Computed values

According to SevenNet-l3i5 (machine-learned potential), In₃BiSb₄O₁₂ (space group P1, triclinic) has an incompressibility of 22 GPa.

At the r2SCAN level, ZrNbB₄ (space group Pmma, orthorhombic) (2/2 superlattice) shows a mean interatomic distance between niobium and its 12 nearest neighbouring atoms of 2.487 Å.